DFT results

gallium nitride, Ni_Ga, charge -1, spin 1, about C1 symmetry, nucleus: Ga with 4 N at 1.90 to 1.96 Å, 3.15 Å from the atom with the most spin by DFT-HSE06 (remark: the isotropic part lacks core polarization) -> smallest-magnitude principal value of the ⁶⁹Ga hyperfine tensor 12.4 MHz, ⁶⁹Ga principal hyperfine coupling constant (second largest in magnitude) 13.0 MHz, ⁶⁹Ga A-tensor eigenvalue of largest magnitude 15.4 MHz
beta-gallium oxide in No. 12, (N_O–V_O) defect complex, charge +2, spin 1/2, on the O site with 4 Ga at a mean 2.01 Å and the O site with 3 Ga at a mean 1.87 Å, about C1 symmetry, nucleus: Ga with 4 O at 1.83 to 1.87 Å, 3.33 Å from the atom with the most spin by DFT-HSE06 (remark: the isotropic part lacks core polarization) -> smallest-magnitude principal value of the ⁶⁹Ga hyperfine tensor -6.48 MHz, ⁶⁹Ga principal hyperfine coupling constant (second largest in magnitude) -7.70 MHz, ⁶⁹Ga A-tensor eigenvalue of largest magnitude -7.82 MHz